First-principles data

Q: What does PET-OMat-S (machine-learned potential) give for monoclinic SbSc$_6$Se$_5$ (C2/m)?
A: The lowest optical phonon frequency at Γ (imaginary shown as negative) is 73.24 cm⁻¹.